Calculated properties

| Crystal | Space group | Method | Result |
|---|---|---|---|
| Sn2Ba6NH | Fm-3m | r2SCAN | V/N 34 A^3/atom |
| PN3H6F2 | R32 | HSE06 | calculated E_gap 5.7 eV |
| SnBa2SbO6 | R3m | r²SCAN+rVV10 | net magnetic moment μ 0.0 μB/atom |
| CaMnC2O6 | P-3 | r²SCAN+U, with HSE06's ε∞ | highest Γ-point phonon frequency including LO–TO splitting 1572 cm^-1; inverse effective dielectric constant (1/ε_∞ − 1/ε_0) 0.235 |
| Sn3Mn8Ca4Na4Sb5 | P4mm | r2SCAN | maximum magnetic moment on an individual atom 4.13 μ_B; saturation magnetic polarisation J_s 0.00 T; absolute DOS spin polarization at E_F 0.00 %; lowest energy among non-FM spin configurations, referenced to FM -233 meV per magnetic atom |
| Rb2Fr2Se | R-3m | PBEsol | K_0 5 GPa |
| In4GeTe5 | I4/m | r²SCAN+rVV10 | density 6.71 g/cc; formation energy with respect to competing phases 78 meV/atom; cohesive energy 3.03 eV/atom; density of states at the Fermi energy 0.42 per eV per atom |
| Al3GaBa2S8 | Pm | r2SCAN | TDDFT reflectance at 58.4 nm 8 %; TDDFT reflectance at 30.4 nm 0.28 %; 1/α at 58.4 nm (TDDFT) 13.6 nm; 1/α at 30.4 nm (TDDFT) 144.0 nm |
| TaWB2 | Pmc21 | r2SCAN | G 201 GPa; Young's modulus 501 GPa |
| OsAs2P2 | P2_1/c | r2SCAN | K_0 155 GPa |
| Li2CaSnGeTe3Se | R3m | HSEsol | V/N 26 A^3/atom |
| Ni2TiMg3 | Fd-3m | r2SCAN | ΔE_f -0.2 eV/atom |